Calculations on Eu2Au4GaGe3 (P-4m2) with r2SCAN meta-GGA yield a volume of 20.7 Å³/atom.